With r2SCAN molecular dynamics, we obtain for the recoil ejection of HfCl from the surface of rearranged form of bare monoclinic HfO2(001), then modified (O replaced by 2 Cl: 2.8 per nm²) (kick along the outward normal to the group HfCl as a whole, which has 3 Hf-O and 1 Hf-Cl bonds to the surface and whose Hf lies 2.27 Å below the highest atom, 1.06 nm² cell at 0 K, one trajectory after a recoil of 12.06 eV, the departing fragment being the kicked atoms with any ligands that hung on them, less any that have broken away) (remark: may be off, as the trajectory didn't conserve energy well) a rise of the departing fragment (at 16.26 fs) of 0.52 Å, a rise of the departing fragment (at 33.76 fs) of 1.02 Å, a rise of the departing fragment (at 57.76 fs) of 1.54 Å, a rise of the departing fragment (at 88.69 fs) of 2.00 Å, a rise of the departing fragment (at 136.01 fs) of 2.51 Å and a rise of the departing fragment (at 178.01 fs) of 3.00 Å.